Relaxed structures from a DFT study of ZnEt2 adsorbed on bare WC(0001), ending in W

They can include metastable forms and reference structures, such as a clean host or a free molecule. Learned potentials proposed many of the starting structures, and made any amorphous part.

A slab (C40H10W48Zn), relaxed in vdW-DF2 with the first 36 atoms held:
99
Lattice="10.3133 0 0 -5.1566 8.9315 0 0 0 32.7712" pbc="T T F"
W 0 0 5.12
W 5.156 0 5.12
W 2.579 1.489 5.12
W 7.735 1.489 5.12
W 0 2.977 5.12
W 5.156 2.977 5.12
W -2.579 4.466 5.12
W 2.579 4.466 5.12
W 0 5.954 5.12
W 5.156 5.954 5.12
W -2.579 7.443 5.12
W 2.579 7.443 5.12
C 1.719 0 6.571
C 6.876 0 6.571
C -0.859 1.489 6.571
C 4.297 1.489 6.571
C 1.719 2.977 6.571
C 6.876 2.977 6.571
C -0.859 4.466 6.571
C 4.297 4.466 6.571
C -3.438 5.954 6.571
C 1.72 5.954 6.571
C -0.859 7.443 6.571
C 4.297 7.443 6.571
W 0 0 8.022
W 5.156 0 8.022
W 2.579 1.489 8.022
W 7.735 1.489 8.022
W 0 2.977 8.022
W 5.156 2.977 8.022
W -2.579 4.466 8.022
W 2.579 4.466 8.022
W 0 5.954 8.022
W 5.156 5.954 8.022
W -2.579 7.443 8.022
W 2.579 7.443 8.022
C 1.718 0.001 9.476
C 6.877 0.002 9.475
C -0.859 1.49 9.482
C 4.297 1.49 9.476
C 1.716 2.978 9.477
C 6.877 2.977 9.48
C -0.86 4.463 9.477
C 4.298 4.466 9.479
C -3.437 5.954 9.479
C 1.719 5.954 9.474
C -0.86 7.444 9.475
C 4.299 7.443 9.476
W 0.002 0.001 10.923
W 5.157 0.002 10.917
W 2.574 1.491 10.922
W 7.735 1.489 10.926
W -0.001 2.977 10.929
W 5.158 2.977 10.926
W -2.576 4.463 10.927
W 2.576 4.467 10.921
W 0 5.954 10.917
W 5.159 5.954 10.925
W -2.578 7.445 10.921
W 2.58 7.446 10.917
C 1.717 0.002 12.396
C -0.856 1.489 12.409
C 4.292 1.481 12.382
C 1.708 2.977 12.402
C 6.878 2.967 12.405
C -0.852 4.46 12.396
C 4.294 4.464 12.403
C -3.436 5.956 12.397
C 1.714 5.952 12.385
C -0.86 7.446 12.387
C 4.293 7.451 12.386
C 1.722 8.928 12.391
W 5.167 0.002 13.765
W 2.61 1.501 13.771
W 7.711 1.484 13.795
W -0.006 2.974 13.824
W 5.152 2.964 13.786
W -2.566 4.493 13.781
W 2.571 4.46 13.765
W -0.015 5.958 13.761
W 5.142 5.981 13.783
W 2.568 7.419 13.761
W -2.571 7.457 13.77
W -5.132 8.901 13.793
C 9.434 1.45 15.55
H 9.882 0.454 15.835
H 8.365 1.294 15.862
H 0.265 3.351 16.067
Zn 6.021 4.501 16.055
C -0.274 2.502 16.536
H -1.064 2.957 17.135
H 0.465 2.025 17.183
H -1.895 5.391 17.903
C 6.353 4.646 18.045
H -3.099 6.667 18.016
H 6.611 3.645 18.404
C -2.846 5.663 18.371
H 5.409 4.929 18.519
H -2.67 5.734 19.451
